DFT results

Y4AsSb2Se in Imma (Imma-ordered, unlike-pair fraction 62%) was studied in GGA-PBEsol, where its enthalpy of formation equals -1.5 eV/atom.

Within r²SCAN, In3S4 in Cmmm is found to have a Debye temperature Θ_D from the average sound velocity of 312.4 K.

Cd2ZnS2Se in P3m1 (P = 4.5 GPa) was studied in r²SCAN, where its computed minimum direct energy gap equals 1.196 eV.

Within HSE, Ni3Si in Fm-3m is found to have a cell volume per atom of 10 A^3/atom.

Within N12-SX, Na2YSbTe4 in P2/m (remark: doubtful) is found to have an average electron effective mass of 0.20 mₑ.

Within HSE, Nb7Ru in Im-3m (ε_[001] = +4.5%, uniaxial) is found to have a computed band gap of 0.0 eV.

La2AgPb in Fm-3m was studied in SG4, where its cell volume per atom equals 29 A^3/atom.

Sn2CdS3 in I4/mmm was studied in rVV10, where its computed band gap equals 0.0 eV.